Calculated properties

Compound; Symmetry; Case; Functional; Result
Ba3Au4Sb4; C2/m; (80-1) surface; r2SCAN+rVV10; E_vac − E_F 3.64 eV
brannerite-type CdV2O6; -; -; r²SCAN; magnetic moment 0.00 μB/atom
C14 Laves phase ZrRu2; -; nonmagnetic calculation; r²SCAN; E_f -0.40 eV atom⁻¹
CaPb3Se4; Cmmm; -; r²SCAN; magnetic moment 0.00 μB/atom